First-principles data

Compound	Symmetry	Method	Remark	ω_max(Γ) [cm⁻¹]
YNi₂Si₂	I4/mmm	PET-OMat-S (machine-learned potential)	without LO-TO splitting	393
In2AsSb	Pmm2	DFT-PBEsol	without LO-TO splitting	212